Simulation summary

orthorhombic lanthanum indium sulfide (La₃InS₆) in Cmc2₁, No. 36 was studied in r2SCAN+rVV10 and r2SCAN, where its highest longitudinal piezoelectric constant e equals 0.08 C/m², its maximum longitudinal piezoelectric strain coefficient equals 1.9 pC/N, its largest shear component of the piezoelectric strain tensor equals 4.5 pC/N, its magnitude of d_h equals 0.3 pC/N, its piezoelectric voltage constant g_33 maximized over crystal orientation equals 16.2 mV m/N and its highest thickness coupling coefficient k_t² equals 0.1 %. Er4YAl15 in R-3m was studied in r2SCAN meta-GGA, where its average on-site IFC (Er) equals 180 N/m, its average on-site IFC (Y) equals 169 N/m and its average on-site IFC (Al) equals 96 N/m. CuGa2AsSe2 in Cmc21 was studied in r2SCAN meta-GGA, where its nonpolar reference energy per atom above the polar state equals 244 meV atom⁻¹. SiO2 in I-43m was studied in r2SCAN meta-GGA, where its second-order elastic constant C11 equals 61.9 GPa, its second-order elastic constant C12 equals -1.2 GPa and its second-order elastic constant C44 equals 19.9 GPa.